First-principles data

amorphous SiO2 with 1.4 × 10¹⁴ free OH groups/cm², etch step (*O)2SiF2 + Cl2(g) → (*O)SiClF2 + *OCl (Cl2 breaking the Si-O back bond; once the site has reacted with 1 HF), at the silicon atom that originally has 1.58 and 1.58 Å Si-F bonds and 1.59 and 1.61 Å Si-O bonds, losing the 1.61 Å bond, 1.45 nm² per cell by HSE06-D3(BJ)//r2SCAN+rVV10 (remark: not checked against measurements; one patch of a glass that a learned potential made; one site of one small amorphous model; the surface is metastable, as it has a lower form) => adsorption energy before reaction (negative if bound) -0.38 eV